## AlInPSb in #156
PET-OMAD-S (machine-learned potential) results
GH: 23.86 GPa
Young's modulus (Voigt–Reuss–Hill average): 62.75 GPa
C11: 85.00 GPa
C12: 43.21 GPa
C13: 35.27 GPa
C33: 112.7 GPa

## WRu2 in C2/c, Nb substituting for W, 1 in 16
DFT (r2SCAN) results
lattice constant a: 5.403 Å
b-axis lattice constant: 5.402 Å
unit-cell edge length c: 12.12 Å
average bond length at the dopant site (12 nearest neighbors): 2.777 Å
change in average atomic volume: 0.272 %

## Al4PdY5 in #123, neutral vacancy on the Y sublattice (site 1 of 3), 40-atom host supercell
DFT (r2SCAN) results
density of states within about 0.4 eV of the Fermi energy: 0.521 states/eV per atom

## Pt2Pd8Bi in P-1, neutral Pt vacancy, 33-atom cell, from the pure elements
PET-OMAD-S (machine-learned potential) results
energy of formation: 1.5 eV

## Pt5Co3(110) surface in #123, 9.5 Å thick film
BEEF-vdW results
density of states within about 0.2 eV of the Fermi energy: 1.124 states/eV per atom
spin polarization around the Fermi energy: -58.10 %
highest spin moment of any atom: 2.038 μB

## BaAl2O4 in P21/m
DFT-PBEsol results
median of the optical transition energies: 10.80 eV

## MgPb5Cu4In4 in C2/m
DFT-PBEsol results
remark: doubtful: the cell and its end members may not have kept one structure
energy relative to the composition-weighted average of Mg3Cu2In2 and Pb3Cu2In2 in their Cmmm forms: -11.53 meV atom⁻¹

## In2Ga5As6Sb in Imm2, neutral Ga-on-As antisite (site 4 of 6), 28-atom cell
DFT-PBEsol results
calculated HOMO-LUMO energy gap ΔEHL: 0.000 eV